First-principles data

Ce1 K3 Np2 Se6 (C2/m, #12) by r2SCAN+rVV10 → formation energy relative to the convex hull 0.0 meV atom⁻¹, cohesive energy Ec 4.65 eV/atom, volumetric mass density 5.45 g/cm^3
Ba2 O6 Sb1 Sr1 (R-3, #148) by HSE06 → maximum absolute site-projected moment within O spheres 0.17 μ_B
Ca1 Ir1 O6 Rb2 (Fm-3m, #225) by r2SCAN → volume per atom 14.8 Å³/atom
NaSCN (Pnma) by r2SCAN → Pugh's ratio B/G 2.18, speed of longitudinal sound waves 3.94 km/s, shear wave velocity 2.10 km/s, Debye velocity 2.35 km/s, T_Debye 263 K, theoretical minimum κL 0.64 W m-1 K-1